At the r²SCAN+rVV10 level, CeInSiS4 [P-1, no. 2] shows a per-atom electron population of the occupied Si(3p) states of 2.2, a per-atom electron population of the occupied S(3p) states of 4.6 and a sulfur 3p band centre (filled states only, valence band top at zero) of -3.33 eV. According to DFT-r2SCAN, LaAlF6 [Fm-3m, no. 225] has a formation energy relative to the convex hull of 88 meV/atom, an atomisation energy per atom of 5.70 eV per atom and a D_calc of 3.27 g/cc.